Simulation summary

When Al₂GaInN₄ (space group I4̄, No. 82) is calculated with vdW-DF3-opt1, the enthalpy of mixing ΔH_mix from the I4̄2m end members In₃GaN₄ and Al₃GaN₄ is 17.63 meV per atom. We ran vdW-DF3-opt1 on AlGaIn₂N₄ (space group I4̄, No. 82) and found that its enthalpy of mixing ΔH_mix from the I4̄2m end members In₃GaN₄ and Al₃GaN₄ is 4.767 meV per atom.